DFT results

Formula & Symmetry & System & Method & Remark & E_f [eV] \\
\hline
Mg3Pb4Se7 & C2/m & neutral H at an interstitial site (H_{i}), 42-atom cell, from the pure elements & AM05 & doubtful: it includes the strain energy of another functional's geometry & 1.65 \\